[r2SCAN+rVV10] hexafluoroacetylacetone (enol) adsorbed on amorphous Al2O3 with 7.2 OH per nm², molecular adsorbate, areal density 0.90 nm⁻² (remark: not checked against measurements; one small patch, and a learned potential made the glass; the surface is metastable, as it has a lower form): energy of adsorption, negative when adsorption is favorable = -1.40 eV
[HSE06 on r2SCAN+rVV10 geometries] Hf-substituted Al0.67Sc0.33N in the rocksalt structure (cation-site occupancy: 6.25% Hf, 2.08% compensating vacancies), no applied stress, one SQS realization with cell contents Al28Sc16Hf3N48 (remark: not checked against measurements): valence-band maximum relative to that of the wurtzite phase, aligned at the anions = 0.36 eV, conduction band minimum relative to that of the wurtzite phase, anion-aligned = -1.32 eV
[r2SCAN meta-GGA] amorphous In-Ga-Zn-O (In:Ga:Zn = 5:1:3), O atom (bonded to 2 In, 1 Ga and 1 Zn; 2.79 Å from the defect) at interstitial H (charge +1; as a hydroxyl; nearest metals Zn at 2.6 Å, In at 2.8 Å, Zn at 2.8 Å, In at 2.9 Å and Ga at 3.0 Å) (remark: such values missed their lab check; a learned potential made the glass; includes a lasting rearrangement of the glass): C_Q(¹⁷O) = -2.38 MHz, EFG tensor asymmetry = 0.34
[scalar-relativistic r2SCAN] an isolated pair of neutral P and La atoms, lowest electronic state found, the interaction energy over the bare nuclei's repulsion (remark: not checked against measurements): screening function at an interatomic distance of 0.6 Å = 0.0421, screening function at an interatomic distance of 0.7 Å = 0.0295, screening function at an interatomic distance of 0.8 Å = 0.0214, screening function at an interatomic distance of 0.9 Å = 0.0164
[r2SCAN ΔSCF] monoclinic zirconium(IV) oxide in P21/c, monoclinic, Cd_{Zr} center, charge 0, atom: Cd with 6 O at 2.15 to 2.43 Å, part of the defect (remark: such values missed their lab check, which had only other elements): ΔEB(Cd 3d) relative to Cd_Zr (q = -2) = 0.60 eV, Cd 3d initial-state CLS vs. Cd_Zr (q = -2) = 0.67 eV, final-state contribution to the Cd 3d core-level shift relative to Cd on the Zr site in charge state -2 = -0.07 eV
[DD-PBE0 on HSE06 geometries] elemental silicon-I, (Zn_{Si} + Zn_{Si}) complex, charge 0, spin 1, about D3d symmetry, nucleus: Si with 4 Si at 2.36 Å, 4.42 Å from the atom with the most spin, mean of 6 alike (remark: the ground state is unsure; probably depends on the cell's size; the isotropic part lacks core polarization): ²⁹Si Fermi contact term = 0.68 MHz, anisotropic part b of the silicon-29 hyperfine interaction (where A∥ = a + 2b) = -0.24 MHz
[r2SCAN+rVV10] monoclinic (P21/c) ZrO2 with Ba on 3.12% of the cation sites and compensating vacancies on 1.56% of the O sites, clamped to the polar phase's (111) plane at +3% biaxial strain, in its own lowest orientation, one quasi-random Zr31BaO63 cell (remark: not checked against measurements): ΔE relative to the polar Pca2_1 film = -39.6 meV per formula unit
[r2SCAN with HSE06 band edges] magnesium aluminium oxide spinel in Fd-3m, cubic, Ba_{Mg} center, each chemical potential set to the energy per atom of the pure element (remark: not converged with the cell's size; not checked against measurements): energy of defect formation with the Fermi level at the gap centre = 4.12 eV, most stable charge state with the Fermi level at midgap = 0.00 e
[r2SCAN meta-GGA] As substituting for Si at the coincidence interface of B20 CoSi(001) with Ti-terminated TiN(111), one solute atom per 1.15 nm², matched at 6:15 surface cells, rotated by 0°, TiN strained by 1.5% and -2.4% (remark: not checked against measurements; an idealized interface, with no sites tried inside the TiN; the host has moments that may be an artifact; the interface was relaxed in a higher electronic state): min E_seg vs. substitutional solute in bulk CoSi (E_seg < 0: segregation favored) = -0.87 eV
[harmonic transition-state theory on r2SCAN+rVV10//rev-vdW-DF2] CH2CC* + O* → CHCC* + OH* on Ru(10-15) (remark: the same calculation in rev-vdW-DF2 missed its lab check on barriers; a much lower path may exist): base-10 logarithm of the per-site forward rate constant in s⁻¹ at 200 °C and unit coverages = -6.3, base-10 logarithm of the per-site forward rate constant in s⁻¹ at 300 °C and unit coverages = -2.9, base-10 logarithm of the per-site forward rate constant in s⁻¹ at 400 °C and unit coverages = -0.5, common logarithm of the rate constant of the back reaction in s⁻¹ per site, at 300 °C and unit coverages = 0.7
[r2SCAN meta-GGA] C40 TaSi2(0001)/C40 TaSi2(0001) interface with 6.7 × 10¹⁴ F atoms/cm², written bottom/top, parallel close-packed rows (remark: an idealized interface): average net charge of the interlayer's fluorine atoms from Bader partitioning = -0.89 e, nearest-neighbor F-Si distance (shortest) = 1.70 angstrom, nearest-neighbor F-Ta distance (shortest) = 2.22 angstrom
[r2SCAN meta-GGA] monoclinic hafnium(IV) oxide, (Si_{Hf} + O_{i}) complex, charge -2, on the O site with 3 Hf at 2.04 to 2.14 Å, atom: Hf with 8 O at 2.04 to 2.34 Å, 1.9 Å from the defect: Hf Bader charge q (ground state) = 2.64 e, defect-induced change in the Bader charge on hafnium = -0.01 e